We ran PBE on HfTi2N3 (P-3m1) and found that its ΔH$_{f}$ is -1.9 eV/atom.

We ran rSCAN on HfZr$_{2}$MoN$_{4}$ (No. 25) (remark: doubtful: it includes the strain energy of another functional's geometry) and found that its ΔH$_{f}$ is -1.6 eV/atom.

When VSi$_{3}$ (No. 223) is calculated with PBEsol, the ΔH$_{f}$ is -0.1 eV/atom.

When HfTi$_{2}$TaSi$_{8}$ (No. 6) is calculated with LDA (remark: doubtful: it includes the strain energy of another functional's geometry), the ΔH$_{f}$ is -0.6 eV/atom.

We ran SevenNet-l3i5 (machine-learned potential) on Hg2Zn2S3Se (P3m1) and found that its ΔH$_{f}$ is -0.4 eV/atom.

When SnGeSi14 (P-42m) is calculated with SCAN (remark: doubtful: it includes the strain energy of another functional's geometry), the ΔH$_{f}$ is 0.0 eV/atom.

When TlInS$_{2}$-III (No. 194) is calculated with SevenNet-0 (machine-learned potential), the ΔH$_{f}$ is -0.5 eV/atom.

When TiBiAl$_{2}$O$_{6}$ (No. 123) is calculated with LDA, the ΔH$_{f}$ is -2.5 eV/atom.